Calculated properties

Q: What does r2SCAN+rVV10//rev-vdW-DF2 give for the surface step Rh(CH3C(O)CHC(CH2)O)(CO)2* → Rh(CO)2* + CH3C(O)CHC(CH2)O* on the Rh(100) surface (remark: the same calculation in rev-vdW-DF2 missed its lab check)?
A: The activation barrier relative to the adsorbed reactant is 0.46 eV.

Q: What does RPBE//rev-vdW-DF2 give for the reaction Zr(CH3)(Cp)* → Zr(CH3)* + (Cp)* on Al-terminated D023-ZrAl3(110)?
A: The activation barrier relative to the adsorbed reactant is 2.32 eV.

Task: estimate the r2SCAN-D4/SMD//B3LYP-D4 result for the aqueous cleavage of the Si-Si bond of Si(OH)3-SiH2BH3⁻ (a cluster model of boron-doped silicon) by water (3 further explicit waters, in pure water, associative path) (remark: this method missed its lab check).
Answer: ΔG‡(25 °C, largest rise from reactants or any earlier minimum) 146.1 kJ/mol and log10 of the pseudo-first-order Eyring rate constant per bond in s⁻¹ at 25 °C in pure water -12.8

Q: What does r2SCAN+rVV10 give for ZrO2:Pr (Pca2₁, 6.25% cation-site substitution, 1.56% of O sites vacant for charge balance) (stress-free, one quasi-random Zr30Pr2O63 cell)?
A: The average bond length of Pr is 2.366 Å.

Task: estimate the HSE06 + one-dimensional multiphonon theory result for the complex formed by a N-for-As substitution and a vacancy on the As sublattice in GaAs (net spin 0 μB at charge +3 and 1 μB at charge +2) (remark: one charge is never the lowest (negative U); depends on where the coupling is taken; such values missed their lab check badly, and real capture can be far faster).
Answer: direct nonradiative multiphonon hole capture cross section at room temperature, initial charge state +2 5.2e-18 cm², direct nonradiative multiphonon hole capture cross section at T = 150 K, initial charge state +2 1.2e-18 cm², direct nonradiative multiphonon hole capture cross section at T = 450 K, initial charge state +2 8.5e-18 cm², hole trapping coefficient at room temperature via direct multiphonon emission, trap charge state +2 prior to capture 7.9e-11 cm³/s and Ea(σp) near 300 K, q = +2 before capture 0.04 eV

Q: What does vdW-DF2 give for GeH4 adsorbed on the clean Pd(111) surface (coverage 0.95 per nm², reacted: split into GeH (on Pd) and 3 × H (on Pd), 3 Ge-H bonds opened) (remark: the same calculation in r2SCAN+rVV10 missed its lab check)?
A: The reactive adsorption energy relative to the gas-phase molecule (negative = exothermic) is -2.26 eV.

Task: estimate the RPBE result for Mg at the (11-22)[1-100] symmetric tilt grain boundary of hcp Ru (one solute atom per 0.95 nm²) (remark: only its sign in r2SCAN was checked against measurements).
Answer: Rice-Wang strengthening energy per solute atom (positive = strengthening, negative = embrittling), solute in its most stable site on either fracture surface -1.44 eV

Task: estimate the harmonic transition-state theory on r2SCAN+rVV10//rev-vdW-DF2 result for the reaction H2* → 2 H* on Mo(321) precovered with 2.4 (Cp) per nm² (1.67 nm² cell) (remark: the same calculation in rev-vdW-DF2 missed its lab check on clean surfaces' barriers; the layer has a lower arrangement that the search missed).
Answer: log10 kf(200 °C) in s⁻¹ 12.1, log10 kf(300 °C) in s⁻¹ 12.3, log10 kf(400 °C) in s⁻¹ 12.4, log10 of the site-normalized backward rate constant in s⁻¹ at unit coverages, 300 °C 3.9 and log10 of the reactive sticking probability at 300 °C, assuming no blocking by the layer 0.0

Q: What does r²SCAN give for F solute at a Σ17 [001](410) symmetric tilt GB in fcc Cu (most stable site, one solute atom per 0.79 nm²)?
A: The nearest Cu neighbour distance from the F solute is 2.06 Å, the Bader charge of the F solute is -0.77 e and the F solute Voronoi volume is 12.7 Å³.

Task: estimate the PBEsol result for silicon as a solute on the (111) face of Ir (space group Fm-3m) (unreconstructed, with the B step (close-packed, with a triangular microfacet), on the vicinal (332) surface with terraces 12.5 Å wide, one Si per 8.1 Å of step) (remark: the same calculation in r2SCAN+rVV10 missed its lab check).
Answer: terrace-to-step segregation energy (lowest-energy site on each, positive for enrichment at steps) 0.82 eV, change in step line energy upon Si segregation from the terrace to the step edge -101 meV/Å, log₁₀ of the step/terrace Boltzmann population ratio per site at 25 °C (lowest-energy site of each, dilute limit) 13.9, log₁₀ of the step/terrace Boltzmann population ratio per site at 200 °C (lowest-energy site of each, dilute limit) 8.8 and log₁₀ of the step/terrace Boltzmann population ratio per site at 400 °C (lowest-energy site of each, dilute limit) 6.2

Task: estimate the r²SCAN result for an O atom (neighbours Ga at 1.95 Å (which has 4 O), Ga at 1.95 Å (4 O), In at 2.25 Å (5 O), Zn at 2.32 Å (4 O); 1.58 Å from the defect) at an O vacancy (charge +2; the missing O was bonded to 1 In, 1 Ga and 1 Zn; nearest metals Ga at 1.9 Å, Zn at 2.1 Å, In at 3.0 Å, In at 3.1 Å and In at 3.4 Å) in In-Ga-Zn oxide (amorphous, 1:2:1 metal atomic ratio) (remark: not checked against measurements; a learned potential made the glass; the structure isn't a minimum in HSE06; includes a lasting rearrangement of the glass; without the cell's charged background, about 0.2 eV higher per unit of positive charge; with the core hole its sign may differ).
Answer: initial-state O 1s core-level binding energy shift relative to the O average in the defect-free film 1.28 eV and initial-state O 1s core-level binding energy shift relative to the same atom in the defect-free structure 1.25 eV

Task: estimate the rev-vdW-DF2 with spin-orbit coupling result for a parallel bilayer of GaSe-type AlSe in AbbA BccB stacking (sites lettered from the bottom, anions in capitals) (remark: not checked against measurements).
Answer: average electrostatic potential at the top-layer atoms relative to the bottom-layer atoms -2.9 mV

Q: What does HSE06 ΔSCF on r2SCAN geometries give for the complex formed by a S-for-C substitution and a Sc-for-Si substitution in 4H-SiC (space group P6_3mc) (4H polytype, charge +1, on the C site with 4 Si at 1.89 Å and the Si site with 4 C at 1.88 to 1.89 Å, atom: C with 3 Si at 1.82 to 1.85 Å and 1 Sc at 2.07 Å, 2.1 Å from the defect) (remark: such values missed their lab check)?
A: The ΔEB(C 1s) relative to the same site in the perfect lattice is -0.73 eV and the C 1s BE shift referenced to the mean over C sites in the pristine host is -0.76 eV.

Q: What does rev-vdW-DF2 give for the band of the symmetric C-H stretch of CH3 bonded to Si (3 modes per cell) at the reacting site after the step S-H* + SiMe3(NMe2) → S-SiMe3* + HNMe2 on Ge(100)-2×1 saturated with one SH and one H per dimer (SH groups aligned on one side of the row) (1.3 nm² cell) (remark: not checked against measurements; the product may have lower forms)?
A: The IIR per cell (E ⊥ surface) is 5.2 km/mol.

Q: What does r2SCAN ΔSCF on r2SCAN+rVV10 geometries give for a surface Si atom (bonded to 4 Si; 2.0 Å below the adsorbate-free surface's top heavy atom; one of 2 alike) beside reacted BCl3 (split into BCl2 (on Si) and Cl (on Si)) on Si(111)-2×2 with adatoms plus rest atoms, clean (coverage 0.65 per nm²) (remark: its lab check passed, but had no case like this; the real surface's full reconstruction is left out; other products may be lower)?
A: The Si 2p3/2 BE (vs. E_vac of the adsorbate-free surface, one-point calibration to experiment) is 103.92 eV, the Si 2p3/2 relative binding energy (substrate line set to zero) is -0.16 eV, the initial-state component of the Si 2p3/2 binding energy shift with respect to the substrate line is -0.20 eV and the final-state component of the Si 2p3/2 CLS (referenced to the substrate line) is 0.04 eV.

Q: What does RPBE give for Zr at the Σ3 (112)[1-10] symmetric tilt grain boundary of bcc W (one solute atom per 0.74 nm²) (remark: the same calculation in r2SCAN missed its lab check)?
A: The segregation energy at the preferred site with respect to the substitutional position in bulk W (negative = exothermic) is -0.04 eV.

Q: What does r2SCAN+rVV10 give for a freestanding (100) film of cubic-phase CeO2 (fluorite, space group Fm-3m) with a thickness of 6 cation layers (with 1 × (O replaced by NH) on each face per 29 Å² cell) (remark: not checked against measurements; sensitive to the arrangement of H; the k-mesh can miss a band edge)?
A: The depth of the bulk conduction band minimum below the mean vacuum level of the two faces is 4.67 eV.

Q: What does HSE06 ΔSCF on r2SCAN+rVV10 geometries give for a C atom (in a molecule with no bond to the surface; bonded to 2 H and 2 C; one of 2 alike) of intact adsorbed Ru(EtCp)2 on hydroxylated m-HfO2(-111) slab with 2.3 singly coordinated and 2.3 bridge-bonded OH groups per nm² of surface (coverage 0.76 per nm²) (remark: its lab check passed, but had no case like this)?
A: The C 1s BE (vs. E_vac of the adsorbate-free surface, one-point calibration to experiment) is 290.22 eV.

Q: What does HSE06 on r2SCAN geometries give for an In atom (bonded to 6 O at 2.04 to 2.41 Å) in amorphous In2O3 (defect-free, quenched sample 5) (remark: such values missed their lab check, which had only other elements; a learned potential made the glass)?
A: The indium-115 quadrupolar coupling C_Q is -275 MHz.

Task: estimate the CCSD(T)//ωB97X-D3(BJ) result for the gas-phase dissociative electron attachment e⁻ + CoCl2(OMe2) → CoCl(OMe2) + Cl⁻ (remark: not checked against measurements).
Answer: minimum energy thermochemically required for the reaction at 0 K 0.29 eV

Task: estimate the r²SCAN result for an In atom (bonded to 6 O; 3.57 Å from the defect) at interstitial H (charge -1; as H on metal; nearest metals Ga at 1.6 Å, In at 2.3 Å, In at 3.0 Å, Ga at 3.4 Å and In at 3.5 Å) in In-Ga-O in the amorphous phase (In:Ga at. ratio 3:1) (remark: not checked against measurements; a learned potential made the glass; usually not the lowest form at this charge; includes a lasting rearrangement of the glass; without the cell's charged background, about 0.2 eV higher per unit of positive charge; with the core hole its sign may differ).
Answer: initial-state In 1s core-level binding energy shift relative to the In average in the defect-free film 0.29 eV and initial-state In 1s core-level binding energy shift relative to the same atom in the defect-free structure -0.01 eV

Q: What does r²SCAN give for an O atom (bonded to 2 In and 2 Ga; 2.57 Å from the defect) at an O vacancy with one H 2.1 Å away (charge -1; as H on metal; the missing O was bonded to 2 Ga and 1 Zn; the metals nearest to the vacant site are Ga at 1.6 Å, Zn at 1.9 Å, Ga at 1.9 Å, Ga at 2.7 Å and Zn at 3.4 Å) in In-Ga-Zn oxide (amorphous, 2:1:1 metal atomic ratio) (remark: such values missed their lab check; a learned potential made the glass; it may ionize in a larger cell; metals trap two of the electrons, and in HSE06 such forms are almost never as stable as charge +1)?
A: The C_Q (e²qQ/h) of ¹⁷O is -2.31 MHz and the electric field gradient asymmetry parameter is 0.46.

Q: What does PBEsol + non-self-consistent spin-orbit coupling on rescaled r2SCAN geometries give for a free-standing (110) slab, 0.44 nm thick, of Al3Ru2 (space group I4/mmm) (2 atomic layers) (remark: functionals differ widely on its moments)?
A: The DOS at EF is 0.804 states/(eV atom).

Q: What does r²SCAN give for an O atom (bonded to 3 Ga; 3.22 Å from the defect) at an O vacancy with two H 3.4 and 5.8 Å away (charge +2; as one H on metal and a hydroxyl; the missing O was bonded to 2 Ga and 1 Zn; the metals nearest to the vacant site are Ga at 1.7 Å, Ga at 2.0 Å, Zn at 2.2 Å, Ga at 3.3 Å and Zn at 3.4 Å) in Ga-Zn-O in the amorphous phase (Ga:Zn at. ratio 2:1) (remark: such values missed their lab check; a learned potential made the glass; includes a lasting rearrangement of the glass)?
A: The C_Q (e²qQ/h) of ¹⁷O is 6.14 MHz and the electric field gradient asymmetry parameter is 0.29.

Task: estimate the r2SCAN-D4//ωB97X-D3(BJ) result for the gas-phase dissociative electron attachment e⁻ + TaCl5(NCMe) → TaCl4(NCMe)⁻ (rearranged) + Cl (NCMe: acetonitrile) (remark: not checked against measurements).
Answer: minimum energy thermochemically required for the reaction at 0 K 0.96 eV

Q: What does PW6B95-D3(BJ)//ωB97X-D3(BJ) give for the product complex of the gas-phase ligand exchange RuF5 + BCl3 → RuClF4 + BCl2F (quartet) (remark: not checked against measurements)?
A: The enthalpy minus the summed enthalpies of the isolated reactants, all at 298 K is -131.0 kJ/mol.

Task: estimate the r²SCAN result for a Zn atom (bonded to 4 O; 3.72 Å from the defect) at an O vacancy holding one H (charge +1; as H on metal; the missing O was bonded to 3 In; nearest metals In at 1.9 Å, In at 2.0 Å, In at 2.1 Å, In at 3.6 Å and In at 3.7 Å) in In-Zn-O in the amorphous phase (In:Zn at. ratio 5:1) (remark: not checked against measurements; a learned potential made the glass; without the cell's charged background, about 0.2 eV higher per unit of positive charge; with the core hole its sign may differ).
Answer: initial-state Zn 1s core-level binding energy shift relative to the Zn average in the defect-free film 0.08 eV and initial-state Zn 1s core-level binding energy shift relative to the same atom in the defect-free structure 0.24 eV

Task: estimate the r²SCAN result for a Zr-for-Al substitution in α-Al2O3 (net spin 0 μB at charge +1 and 1 μB at charge 0) (remark: such barriers missed their lab check, and real ones can be far lower).
Answer: classical electron capture barrier at charge +1 from the configuration coordinate diagram 0.11 eV and Marcus electron-capture barrier, q = +1 0.08 eV

Task: estimate the rev-vdW-DF2 result for the band of the Si-O stretch of OH bonded to Hf and Si (one mode per cell) at the reacting site after the step O-HfCl3* + H2O2 → O-HfCl2(OOH)* + HCl (earlier: HfCl4 binds at O-H and loses Cl as HCl) on α-cristobalite SiO2(101) with 4.9 single silanols per nm² (1.6 nm² cell) (remark: such values missed their lab check in r2SCAN+rVV10; the product may have lower forms; less sure, as it couples to atoms that were held).
Answer: harm. freq. 798 1/cm

Q: What does DD-PBE0 on HSE06 geometries give for Mn on Ga's site next to interstitial N in wurtzite GaN (space group P63mc) (charge 0, spin 5/2, about C1 symmetry, nucleus: Ga with 4 N at 1.92 to 1.96 Å, 3.13 Å from the atom with the most spin) (remark: a state with opposed spins is lower; not HSE06's ground state)?
A: The local spin population from Voronoi analysis is 0.009 electrons.

Q: What does rev-vdW-DF2 on r2SCAN+rVV10 geometries give for one H2 molecule in a-Ta3N5 (at one cell's lowest site, centred 2.31 Å from the nearest atom of the undisturbed glass, closest contact H to N 2.12 Å) (remark: not checked against measurements; a learned potential made the glass; for the intact gas, which may also react with the glass)?
A: The binding energy of the dissolved species in the host (free gas as zero, negative if bound) is 0.35 eV.

Q: What does a collision-limit estimate on CCSD(T)//PBE0-D3(BJ) give for the gas-phase reaction GeCl3(O2CH) → GeCl3 + O2CH (remark: not checked against measurements; a large T1 diagnostic; the program warned about an electronic state)?
A: The log10 of the upper limit to the high-pressure-limit rate constant (s⁻¹) at 200 °C is -23.2, the log10 of the upper limit to the high-pressure-limit rate constant (s⁻¹) at 300 °C is -15.8 and the log10 of the upper limit to the high-pressure-limit rate constant (s⁻¹) at 400 °C is -10.6.